1. NiC4N2H8O4 (space group C2/m): PBEsol+U+SOC calculated bandgap energy 2.30 eV
2. Cd4S3Se (space group Pmn21), (110) surface, 10.9 Å film: HISS calculated bandgap energy 2.92 eV
3. Ir4PtAl5 (space group P4/mmm), (110) surface, 6.2 Å film: hybrid DFT (HSE06) calculated bandgap energy 0.00 eV
4. monoclinic Nb<sub>2</sub>Ni<sub>7</sub> (space group C2/m), (001) facet, 5.9-Å-thick slab: r2SCAN+rVV10 calculated bandgap energy 0.00 eV